Q: What does rev-vdW-DF2//r2SCAN+rVV10 give for the etch step (*Ge)2(*GeH)GeBr + H2O(g) → (*Ge)2GeBr(OH) + *GeH2 (H2O breaking the Ge-Ge dimer bond) on Ge(100)-(2×1):H with one H per dimer atom (1.28 nm² cell) (remark: r2SCAN+rVV10 missed its lab check on barriers)?
A: The activation energy E_a with respect to the adsorbed reactant state is 1.22 eV, the transition-state energy relative to the separated reactants is 0.94 eV, the energy barrier for the reverse reaction is 0.89 eV and the overall activation energy (maximum energy increase from any state to any subsequent state) is 1.22 eV.

Task: estimate the r2SCAN+rVV10 on rescaled rev-vdW-DF2 geometries result for a single Zr impurity on a subsurface Ni site 5.2 Å deep in ferromagnetic Ni(100) (remark: the same calculation in rev-vdW-DF2 missed its lab check on pure metals).
Answer: Zr_Ni defect formation energy (μ_Zr from solid Zr, μ_Ni from ferromagnetic bulk Ni) -0.50 eV

Task: estimate the harmonic transition-state theory on r2SCAN+rVV10//rev-vdW-DF2 result for the elementary step CuI* → Cu* + I* on the Al-terminated θ-CuAl2(001) surface pre-covered with 6.2 C2H5 per nm² (1.46 nm² cell) (remark: the same calculation in rev-vdW-DF2 missed its lab check on clean surfaces' barriers; the layer has a lower arrangement that the search missed; the barrier may be too high, as the path starts above the reactants' lowest state; the saddle has no imaginary mode on a rigid slab; the surface itself rearranges).
Answer: log10(s_r) at 300 °C, with s_r the reactive sticking coefficient without blocking by the layer 0.0

Q: What does r²SCAN give for Sc on Ga's site next to interstitial N in wurtzite GaN (P63mc) (charge -1, atom: N with 1 N at 1.45 Å, 2 Ga at 1.80 to 2.17 Å and 1 Sc at 1.99 Å, part of the defect)?
A: The ground-state partial charge on nitrogen from Bader analysis is -1.13 e and the Bader charge difference Δq of N (defective minus pristine crystal) is 0.48 e.

Task: estimate the HSE result for the Sn_Zn defect in cubic MgZn3Se4 (P-43m) (an ordered alloy).
Answer: PL FWHM (300 K, electron capture, initial charge +2) 0.42 eV

Task: estimate the r²SCAN result for a vacancy of Si next to interstitial H in 4H-SiC (P63mc) (on the quasi-cubic site of Si, net spin 1 μB at charge -2 and 0 μB at charge -3).
Answer: generalized coordinate change ΔQ, charge states -2/-3 0.70 amu^½ Å and maximum atomic displacement between charge states -2 and -3 0.07 Å

Task: estimate the ωB97X-D3(BJ) result for the pre-reactive complex in the gas-phase reaction of HfCl4 with (CH3)3CNH2 forming Hf((CH3)3CNH)Cl3 and HCl (singlet).
Answer: r(Hf–Cl) of the scissile bond 2.36 Å, bond order (Mayer) of the Hf–Cl bond broken on going from reactants to products 1.04, r(H–N) of the scissile bond 1.02 Å, bond order (Mayer) of the H–N bond broken on going from reactants to products 0.95, Hf–N separation for the bond created by the reaction 2.42 Å and Mayer bond order (MBO) of the Hf–N bond created during the reaction 0.38

Q: What does PBEsol ΔSCF on r2SCAN+rVV10 geometries give for a Hf atom (in C9H24HfN3; bonded to 3 N, and to 2 O of the surface) of reacted Hf(NEtMe)4 (split into C9H24HfN3 (on Mo and O) and C3H8N (on Mo)) on O-covered Mo(110) (0.50 ML, threefold sites, 2×1) (coverage 0.55 per nm²) (remark: its lab check passed, but had no case like this; its calibration, in a metal, may not carry over; other products may be lower; less sure for a transition metal in a compound)?
A: The Hf 4f7/2 binding energy (referenced to the Fermi level, calibrated to one measured line) is 15.30 eV.

Task: estimate the HSE result for V_Ga close to the interface of Al2O3 on the Ga-terminated (001) face of GaAs (9.0 Å into the GaAs from interface 2, the lower cation-terminated (001) face of GaAs against Al2O3, at a site bonded to 4 As) (remark: one site in one model; the defect moves or rebonds away from this site; not converged with the cell's size; this method missed its lab check).
Answer: +1/-2 CTL relative to the GaAs VBM 0.46 eV, trap depth below the GaAs conduction band edge, +1/-2 transition 0.78 eV, (+1/-2) charge transition level above the VBM of amorphous Al2O3 3.27 eV and E_CBM(a-Al2O3) − ε(+1/-2) 2.17 eV

Task: estimate the r2SCAN with a full core hole result for an O atom (of a hydroxyl; neighbours Ga at 1.89 Å (which has 4 O), Ga at 1.92 Å (4 O); H at 0.982 Å; 0.98 Å from the defect) at interstitial H (charge +1; as a hydroxyl; nearest metals Ga at 2.4 Å, Ga at 2.5 Å, Ga at 2.6 Å, Zn at 2.9 Å and Zn at 3.1 Å) in amorphous gallium-zinc oxide (1:1 Ga:Zn) (1 eV broadening, energy scale calibrated to ZnO's measured peak) (remark: not checked against measurements; a learned potential made the glass; includes a lasting rearrangement of the glass).
Answer: O K-edge XANES peak height (absolute cross section, peak 1 of 2) 1.48 Mb and absolute height of the 2nd of 2 peaks in the oxygen K-edge absorption spectrum 1.37 Mb

Task: estimate the rev-vdW-DF2 result for the band of the bend of OH bonded to Hf and Si (one mode per cell) at the reacting site after the step O-Hf(NEtMe)(OH)2* + H2O → O-Hf(OH)3* + HNEtMe (earlier: Hf(NEtMe)4 binds at O-H and loses NEtMe as HNEtMe, then H2O replaces the grafted group's NEtMe with OH, releasing HNEtMe (twice)) on alpha-cristobalite SiO2 (101) surface carrying 4.9 × 10¹⁴ single silanols/cm² (1.6 nm² cell) (remark: not checked against measurements; the product may have lower forms).
Answer: IR intensity per cell with the field normal to the surface 4.0 km/mol

Q: What does r2SCAN+rVV10 give for initially bare anatase TiO2(001), after replacing 3.1 O per nm² by 2 Cl each (1.28 nm² cell) (remark: a rebuilt layer, which a real surface needn't reach; from a provisional projection; the starting surface has a lower form)?
A: The ICOHP_avg,before of retained Ti–O back bonds for surface Ti that ends up bonded to 1 added Cl is -4.59 eV and the post-modification mean ICOHP of surviving back bonds to O at surface Ti bonded to 1 added Cl is -4.67 eV.

Q: What does rev-vdW-DF2 give for the reaction Al(CH3CH(CH2)CH3)I* → AlI* + CH3CH(CH2)CH3* on Al/Cu-terminated η2-CuAl(001) (axes b < c < a)?
A: The TS Al···C distance (bond cleavage) is 3.48 Å, the absolute value of the transition-state imaginary frequency, frozen slab is 50 1/cm, the net adsorbate charge at the transition state from Bader analysis is -0.97 e and the zero-point energy correction to the forward activation energy is -0.04 eV.

Task: estimate the TASK result for Ti on Si's site near the interface of pseudomorphic Si0.75Ge0.25 on Si(001) (2.1 Å into the Si0.75Ge0.25 from interface 1, at a site bonded to 4 Si) (remark: one site in one model; shallow levels aren't counted).
Answer: stable charge state at the VBM of Si0.75Ge0.25 0.00 e and q(E_F = E_CBM), Si0.75Ge0.25 -1 e

Task: estimate the r²SCAN result for cubic Al3Sc (scandium trialuminide) (Pm-3m) (L12 structure, under a constant hydrostatic pressure of 8 GPa, in tension along [100], other stresses relaxed, stress and strain counted from the hydrostatic state).
Answer: length of the most stretched Al–Al bond at 0% tensile strain 2.817 Å, length of the most stretched Al–Al bond at 1% tensile strain 2.829 Å, length of the most stretched Al–Al bond at 2.5% tensile strain 2.847 Å, length of the most stretched Al–Al bond at 5% tensile strain 2.877 Å, length of the most stretched Al–Al bond at 7.5% tensile strain 2.908 Å and length of the most stretched Al–Al bond at 10% tensile strain 2.940 Å

Task: estimate the r2SCAN+rVV10 on r2SCAN geometries result for the recoil ejection of O from the surface of p(2×1)-O/W(110) with O at 0.5 ML in 3-fold hollow sites (kick 50° from the outward normal at a random open azimuth to the O atom, which has 3 O-W bonds to the surface and is outermost, 1.13 nm² cell at 0 K) (remark: the same calculation in r2SCAN missed its lab check on differences between elements' cohesive energies).
Answer: energy cost of removing a neutral oxygen atom with all atomic positions fixed 7.50 eV